Compound & Symmetry & Method & Result \\
\hline
cesium lithium tungstate (CsLiWO4) & Cm & hybrid DFT (HSE06) & computed band gap 6.25 eV \\
TlMnCl4 & R-3 & DFT (r2SCAN) & volume 27.0 Å³/atom \\